GGA-PBEsol predicts that an oxygen dopant on a nitrogen site (ON) (site 2 of 3) in YSc4N5 (#166) (sublattice concentration 1/15) has a length of lattice vector a of 3.213 Å, a c-axis length of 39.41 Å, a doped-site bond distance d_avg, averaged over the 6 nearest neighbours of 2.298 Å and a relative change in mean atomic volume of -0.263 %.
r²SCAN gives TaNb2C3 (I4/mmm) (remark: doubtful: it includes the strain energy of another functional's geometry) a formation energy per atom of -0.71 eV atom⁻¹.